1. one molybdenum atom on an unsupported 1H-phase MoTe2 monolayer with one tellurium vacancy on the upper side, where it lands from above: r2SCAN+rVV10 (remark: this method missed its lab check) signed height from the midplane of the layer, positive above 1.01 Å
2. one niobium atom on an unsupported 1H-phase MoTe2 monolayer with one tellurium vacancy on the upper side, at the transition state for passing through: r2SCAN+rVV10 (remark: the top is a crossing of two electronic states) signed height from the midplane of the layer, positive above -3.27 Å, net Bader charge of Nb 0.80 e, Nb magnetic moment (Hirshfeld) 2.65 Bohr magnetons, total magnetization 3 Bohr magnetons, r_min(Nb–Te) 2.71 Å, r_min(Nb–Mo) 3.17 Å
3. single Ir atom on freestanding 1T-TiS2 monolayer with one S vacancy in the top S layer, at the transition state for passing through: r2SCAN+rVV10 signed height from the midplane of the layer, positive above 0.40 Å, net Bader charge of Ir -0.26 e, Ir magnetic moment (Hirshfeld) 0.36 Bohr magnetons, total magnetization 0.98 Bohr magnetons
4. single Nb atom on freestanding 1T-TiS2 monolayer with one S vacancy in the top S layer, where it lands from below: r2SCAN+rVV10 (remark: this method missed its lab check) signed height from the midplane of the layer, positive above -2.05 Å
5. one Cl atom on free-standing monolayer h-BN with a single N vacancy, the relaxed defect's two sides differ, and one is called the upper, where it lands from above: r2SCAN+rVV10 z coordinate above the sheet's mid-plane 2.20 Å, net Bader charge of chlorine -0.74 e, on-site magnetic moment of Cl within the PAW radius 0.00 Bohr magnetons, minimum Cl(guest)–B(sheet) distance 1.81 Å, max. atomic displacement (sheet) 0.88 Å, total spin moment M_s 0.00 Bohr magnetons
6. single Sc atom on freestanding 1T-HfSe2 monolayer with one Se vacancy in the top Se layer, where it lands from above: r2SCAN+rVV10 (remark: this method missed its lab check) signed height from the midplane of the layer, positive above 2.33 Å
7. one S atom on free-standing monolayer h-BN with a 21.8° tilt boundary of pentagons and heptagons, with B-B bonds, the relaxed defect's two sides differ, and one is called the upper, where it lands from above: r2SCAN+rVV10 (remark: bonds of the sheet break open) z coordinate above the sheet's mid-plane 1.94 Å, net Bader charge of sulfur -1.23 e, on-site magnetic moment of S within the PAW radius 0.00 Bohr magnetons, minimum S(guest)–B(sheet) distance 1.84 Å, max. atomic displacement (sheet) 0.60 Å, total spin moment M_s 0.00 Bohr magnetons
8. single Cd atom on freestanding 1T-HfS2 monolayer with one S vacancy in the top S layer, at the transition state for passing through: r2SCAN+rVV10 signed height from the midplane of the layer, positive above -0.45 Å, net Bader charge of Cd -0.02 e, r_min(Cd–S) 2.52 Å, r_min(Cd–Hf) 2.63 Å, E_def of the sheet 2.54 eV
9. one Cs atom on suspended single-layer 1H-WSe2 with a vacancy cluster of one W plus three nearest-neighbour Se atoms, cut from the top face, where it lands from below: r2SCAN+rVV10 (remark: this method missed its lab check) signed height from the midplane of the layer, positive above -3.71 Å
10. one He atom on free-standing monolayer 1H-WS2 with a vacancy of one W and three of its S neighbours (cut from the upper face), in its physisorption well on the upper side: r2SCAN+rVV10 (remark: the defect has reconstructed, with an atom moved to another site) z coordinate above the sheet's mid-plane 3.71 Å, in-plane offset d_∥ relative to the defect center 0.80 Å, net Bader charge of helium -0.01 e, minimum He(guest)–S(sheet) distance 3.54 Å, max. atomic displacement (sheet) 0.01 Å, total spin moment M_s 0.00 Bohr magnetons
11. isolated He atom on unsupported monolayer MoSe2 (1H phase) with one upper-surface Se vacancy, at the transition state for passing through: r2SCAN+rVV10 z coordinate above the sheet's mid-plane -0.90 Å, in-plane offset d_∥ relative to the defect center 1.78 Å, net Bader charge of helium -0.11 e, minimum He(guest)–Mo(sheet) distance 1.85 Å, pore expansion (mean in-plane displacement of the nearest atoms away from the guest) 0.10 Å, max. atomic displacement (sheet) 0.33 Å
12. single Sc atom on freestanding 1T-PtS2 monolayer with one S vacancy in the top S layer, at its deepest site: r2SCAN+rVV10 (remark: at its deepest site the atom has taken the place of one Pt, which it pushed off; a lower state that displaces an atom of the sheet isn't counted) signed height from the midplane of the layer, positive above 0.66 Å, net Bader charge of Sc 1.79 e, Sc magnetic moment (Hirshfeld) 0.01 Bohr magnetons, total magnetization 1 Bohr magnetons, r_min(Sc–Pt) 2.45 Å, r_min(Sc–S) 2.52 Å
13. one Re atom on free-standing monolayer 1H-MoSe2 with one Se vacancy in the upper face, where it lands from above: r2SCAN+rVV10 (remark: this method missed its lab check) signed height from the midplane of the layer, positive above 1.75 Å